## In$_2$PO$_5$ (P$\bar{1}$)
MACE-MPA-0 (machine-learned potential) results
enthalpy of formation: -2.02 eV atom⁻¹